Simulation summary

According to r²SCAN+rVV10, perovskite CaTiO3 with 1 Na for Ca and 1 Nb for Ti in 8 formula units (one quasi-random cell, stress-free, space group P1) (remark: not checked against measurements) has a mean bond distance around Nb of 1.972 Å, a minimum Nb bond distance d_min of 1.938 Å, an effective CN of Nb atoms of 5.9, a max. Nb displacement from ideal site of 0.07 Å and a max. O displacement from ideal site of 0.50 Å. At the harmonic transition-state theory on rev-vdW-DF2 level, the reaction HCHO* → CH2* + O* on Mo(110) precovered with 6.2 I per nm² (1.12 nm² cell) (remark: this method missed its lab check on clean surfaces' barriers; any barrier to entering the layer is left out) shows a log10 of the reactive sticking probability at 300 °C, assuming no blocking by the layer of 0.0. At the r2SCAN meta-GGA level, a Zn atom (bonded to 4 O at 1.90 to 2.07 Å) (the higher in coupling of 2 such) in amorphous In-Ga-Zn oxide (In:Ga:Zn = 5:1:6) (defect-free, quenched sample 5) (remark: such values missed their lab check; a learned potential made the glass; the sign means little, as η is near 1) shows a C_Q (e²qQ/h) of ⁶⁷Zn of 21.5 MHz and an EFG asymmetry parameter η of 0.93. According to rev-vdW-DF2, a 4-atom Zn cluster on bare β-Si3N4(0001) (lowest form found, unreacted with the surface) (remark: the same calculation in r2SCAN+rVV10 missed its lab check; the surface is metastable, as it has a lower form) has a formation energy per metal atom (reference: bulk metal) of -0.43 eV, a binding energy per atom relative to free atoms (positive = bound) of 1.54 eV and a fragmentation energy, N → 2 + 2 atoms, both fragments adsorbed of 1.37 eV. At the HSE06 on r²SCAN geometries level, a Zn atom (bonded to 5 O; 3.50 Å from the defect) at interstitial H (charge +1; as a hydroxyl; nearest metals In at 2.5 Å, In at 2.6 Å, In at 2.6 Å, In at 2.7 Å and Ga at 2.8 Å) in amorphous In-Ga-Zn-O (In:Ga:Zn = 4:1:1) (remark: such values missed their lab check; a learned potential made the glass; the sign means little, as η is near 1) shows a C_Q (e²qQ/h) of ⁶⁷Zn of -19.0 MHz. According to HSE06 hybrid DFT, nickel replacing zirconium in baddeleyite (ZrO₂) (charge 0, spin 1, about C1 symmetry, nucleus: Ni with 6 O at 1.86 to 2.18 Å, part of the defect and with the most spin) (remark: transition-metal guests' couplings missed their lab check; a lower, rearranged state exists; the orbital term is left out, and may be large) has a ⁶¹Ni anisotropic hyperfine interaction constant b (A∥ = a + 2b) of -33.8 MHz. At the rev-vdW-DF2//r²SCAN+rVV10 level, the ligand transfer F* + Ga(NMe2)3 → NMe2* + GaF(NMe2)2, which hands NMe2 to a top Zr atom (originally bonded to 6 F) on β-ZrF₄ (1̄11) facet (surface unit cell of 1.80 nm²) (remark: not checked against measurements) shows an initial-state adsorption energy E_ads (negative values indicate binding) of -1.25 eV, a reaction energy from the separated reactants to the separated products of 0.10 eV, an energy change from the separated reactants to the products as adsorbed, desorption not included of -0.68 eV and an E_des of the gaseous product of 0.78 eV. At the HSE06 hybrid DFT level, an O atom (bonded to 3 Al at 1.73 to 1.82 Å; 4.3 Å from the defect's centre; 3.0 Å into the amorphous Al2O3 from the interface) at an O vacancy (charge +1; spin moment 1 μB; 0.5 Å into the amorphous Al2O3 from the interface) in a stack of amorphous ZrO₂ film on amorphous Al₂O₃ (remark: one small model of the interface) shows a ground-state IAO charge of O of -0.92 e. According to r2SCAN meta-GGA, an H atom (neighbours In at 1.90 Å (which has 5 O), In at 1.91 Å (4 O); nearest O at 2.42 and 2.70 Å) at an O vacancy holding one H (charge +1; as H on metal; the missing O was bonded to 4 In; nearest metals In at 2.0 Å, In at 2.3 Å, In at 2.5 Å, In at 2.9 Å and Zn at 3.4 Å) in amorphous InZnO_x (In/Zn = 5/1) (remark: such values missed their lab check, which had only other elements; a learned potential made the glass) has a ²H QCC (C_Q) of 0.041 MHz and an EFG asymmetry parameter η of 0.78. According to HSE06 hybrid DFT, O_i close to the Si(001)–HfO₂ boundary (0.9 Å into the amorphous HfO2 from interface 2, the lower (001) face of Si against HfO2, bonded to 1 Hf + 1 Si at charge 0, bonded to 1 Hf + 1 Si at charge -2) (remark: one site in one model; one charge is only metastable; its rebonding leaves an atom further out short of a bond; the defect moves or rebonds away from this site; this method missed its lab check; includes rebonding) has a charge transition level above the Si VBM for -1 → 0, at the fixed geometry of the initial charge state of 0.10 eV, an ionic relaxation energy in charge state 0 after a vertical transition from charge state -1 of 3.19 eV and a mass-weighted displacement ΔQ between charge states 0 and -1 of 12.3 amu^½ Å. According to RPBE, a lone Re ad-atom on Ni(111) (remark: functionals disagree on its spin) has a shortest distance to an Ni atom at the transition state of the lowest-barrier hop of 2.29 Å, a height above the topmost atom of the clean surface at the saddle point of the lowest-barrier hop of 1.76 Å, a Bader charge at the saddle point of the lowest-barrier hop of 0.09 e and a magnitude of the adatom's Hirshfeld spin moment at the transition state of the lowest-barrier hop of 2.36 μB. At the TASK level, the Si-Si + F complex at a regular bond near the Si₄O₅N₂/Si(001) interface (d_int = 0.1 Å (in a-Si₄O₅N₂, from interface #2)) (remark: one site in one model; shallow levels aren't counted; the defect moves or rebonds away from this site; includes a wider rearrangement of the stack; its depth differs with its charge) shows a most stable defect charge state with the Fermi energy at the top of the silicon valence band of 1 e and a stable charge state with the Fermi level at the conduction band minimum of Si of -1 e. According to r2SCAN meta-GGA, chromium in an interstitial position in ordered Ga₀.₇₅Al₀.₂₅P [P4̄3m] (alloy with ordered site occupancies) has a Cr–P nearest-neighbour bond length for charge +2 of 2.38 Å. At the r2SCAN meta-GGA level, a free-standing 1.5 nm diameter [100] nanowire of Os2Al3 [I4/mmm] (40 atoms per repeat, as Al24Os16) shows a N_broken/N_bulk for bonds no longer than 3.2 Å in the ideal cut of 17 % and a ratio of undercoordinated to total atoms Nuc/N_tot for the ideal bulk truncation of 60 %. According to r2SCAN meta-GGA, an In atom (bonded to 6 O; 3.90 Å from the defect) at an O vacancy (charge +2; the missing O was bonded to 2 In and 2 Zn; nearest metals Zn at 2.3 Å, In at 2.3 Å, In at 2.3 Å, Zn at 2.8 Å and Zn at 3.2 Å) in amorphous In-Ga-Zn-O (In:Ga:Zn = 1:1:2) (remark: such values missed their lab check, which had only other elements; a learned potential made the glass) has a ¹¹⁵In quadrupolar coupling constant C_Q of -180 MHz and an EFG asymmetry parameter η of 0.78. According to transition-state theory on r²SCAN+rVV10, one H2 molecule in amorphous Zr2Al2O7 (at one cell's bottleneck, in a ring of 3 Al, 2 Zr and 5 O atoms, centred 1.17 Å from the nearest atom of the undisturbed glass, closest contact H to O 1.74 Å) (remark: not checked against measurements; a learned potential made the glass; bonds of the glass change; for the intact gas, which may also react with the glass; a lower path may be missing; uncertain by an order of magnitude or more; a real film may be far more permeable) has a log₁₀[P/(mol m⁻¹ s⁻¹ Pa⁻¹)] (that cell, dilute gas, 25 °C) of -52.9, a log₁₀[P/(mol m⁻¹ s⁻¹ Pa⁻¹)] (that cell, dilute gas, 200 °C) of -38.4 and a log₁₀[P/(mol m⁻¹ s⁻¹ Pa⁻¹)] (that cell, dilute gas, 400 °C) of -31.1.